When a single gas-phase pair of neutral Mg and Ru atoms (classical trajectories on the repulsive branch of the lowest potential curve found, at the stated c.m. energy) is calculated with scalar-relativistic CCSD(T) (remark: not checked against measurements; less sure, as one determinant describes the pair poorly), the elastic momentum-transfer cross section Qm at 100 eV is 3.52 Å², the elastic momentum-transfer cross section Qm at 300 eV is 2.09 Å², the elastic momentum-transfer cross section Qm at 1000 eV is 1.02 Å² and the elastic momentum-transfer cross section Qm at 3000 eV is 0.487 Å². When a single gas-phase pair of neutral Br and Zr atoms (classical trajectories on the repulsive branch of the lowest potential curve found, at the stated c.m. energy) is calculated with scalar-relativistic r2SCAN (remark: not checked against measurements), the elastic momentum-transfer cross section Qm at 100 eV is 4.84 Å², the elastic momentum-transfer cross section Qm at 300 eV is 2.95 Å², the elastic momentum-transfer cross section Qm at 1000 eV is 1.54 Å² and the elastic momentum-transfer cross section Qm at 3000 eV is 0.815 Å². We ran scalar-relativistic PBE0 on a single gas-phase pair of neutral Ne and Cr atoms (classical trajectories on the repulsive branch of the lowest potential curve found, at the stated c.m. energy) (remark: not checked against measurements) and found that its elastic momentum-transfer cross section Qm at 100 eV is 2.58 Å², its elastic momentum-transfer cross section Qm at 300 eV is 1.37 Å², its elastic momentum-transfer cross section Qm at 1000 eV is 0.654 Å² and its elastic momentum-transfer cross section Qm at 3000 eV is 0.290 Å². We ran scalar-relativistic CCSD(T) on a single gas-phase pair of neutral S and Ru atoms (classical trajectories on the repulsive branch of the lowest potential curve found, at the stated c.m. energy) (remark: not checked against measurements; less sure, as one determinant describes the pair poorly) and found that its elastic momentum-transfer cross section Qm at 300 eV is 2.33 Å², its elastic momentum-transfer cross section Qm at 1000 eV is 1.20 Å² and its elastic momentum-transfer cross section Qm at 3000 eV is 0.582 Å². We ran scalar-relativistic ωB97M-V on a single gas-phase pair of neutral Mn and Br atoms (classical trajectories on the repulsive branch of the lowest potential curve found, at the stated c.m. energy) (remark: not checked against measurements) and found that its elastic momentum-transfer cross section Qm at 100 eV is 3.87 Å², its elastic momentum-transfer cross section Qm at 300 eV is 2.39 Å², its elastic momentum-transfer cross section Qm at 1000 eV is 1.26 Å² and its elastic momentum-transfer cross section Qm at 3000 eV is 0.624 Å². We ran scalar-relativistic MP2 on an isolated pair of neutral Si and Zr atoms (lowest electronic state found, classical scattering by the repulsive part of the potential, by centre-of-mass energy) (remark: not checked against measurements) and found that its elastic momentum-transfer cross section Qm at 100 eV is 3.86 Å², its elastic momentum-transfer cross section Qm at 300 eV is 2.27 Å², its elastic momentum-transfer cross section Qm at 1000 eV is 1.08 Å² and its elastic momentum-transfer cross section Qm at 3000 eV is 0.512 Å². We ran scalar-relativistic ωB97M-V on a single gas-phase pair of neutral Cr and Ge atoms (classical trajectories on the repulsive branch of the lowest potential curve found, at the stated c.m. energy) (remark: not checked against measurements) and found that its elastic momentum-transfer cross section Qm at 100 eV is 3.68 Å², its elastic momentum-transfer cross section Qm at 300 eV is 2.24 Å², its elastic momentum-transfer cross section Qm at 1000 eV is 1.14 Å² and its elastic momentum-transfer cross section Qm at 3000 eV is 0.580 Å². We ran scalar-relativistic PBE0 on an isolated pair of neutral N and Cu atoms (lowest electronic state found, classical scattering by the repulsive part of the potential, by centre-of-mass energy) (remark: not checked against measurements) and found that its elastic momentum-transfer cross section Qm at 100 eV is 2.01 Å², its elastic momentum-transfer cross section Qm at 300 eV is 1.14 Å², its elastic momentum-transfer cross section Qm at 1000 eV is 0.567 Å² and its elastic momentum-transfer cross section Qm at 3000 eV is 0.243 Å². We ran scalar-relativistic ωB97M-V on a single gas-phase pair of neutral As and Ag atoms (classical trajectories on the repulsive branch of the lowest potential curve found, at the stated c.m. energy) (remark: not checked against measurements) and found that its elastic momentum-transfer cross section Qm at 100 eV is 4.48 Å², its elastic momentum-transfer cross section Qm at 300 eV is 2.91 Å², its elastic momentum-transfer cross section Qm at 1000 eV is 1.60 Å² and its elastic momentum-transfer cross section Qm at 3000 eV is 0.841 Å². When a single gas-phase pair of neutral Cr and Kr atoms (classical trajectories on the repulsive branch of the lowest potential curve found, at the stated c.m. energy) is calculated with scalar-relativistic r2SCAN (remark: not checked against measurements), the elastic momentum-transfer cross section Qm at 100 eV is 4.06 Å², the elastic momentum-transfer cross section Qm at 300 eV is 2.45 Å², the elastic momentum-transfer cross section Qm at 1000 eV is 1.28 Å² and the elastic momentum-transfer cross section Qm at 3000 eV is 0.626 Å². When an isolated pair of neutral He and Re atoms (lowest electronic state found, classical scattering by the repulsive part of the potential, by centre-of-mass energy) is calculated with scalar-relativistic MP2 (remark: not checked against measurements), the elastic momentum-transfer cross section Qm at 100 eV is 1.71 Å², the elastic momentum-transfer cross section Qm at 300 eV is 0.903 Å², the elastic momentum-transfer cross section Qm at 1000 eV is 0.391 Å² and the elastic momentum-transfer cross section Qm at 3000 eV is 0.157 Å². We ran scalar-relativistic PBE0 on an isolated pair of neutral Te atoms (lowest electronic state found, classical scattering by the repulsive part of the potential, by centre-of-mass energy) (remark: not checked against measurements) and found that its elastic momentum-transfer cross section Qm at 100 eV is 5.94 Å², its elastic momentum-transfer cross section Qm at 300 eV is 3.78 Å², its elastic momentum-transfer cross section Qm at 1000 eV is 2.14 Å² and its elastic momentum-transfer cross section Qm at 3000 eV is 1.14 Å².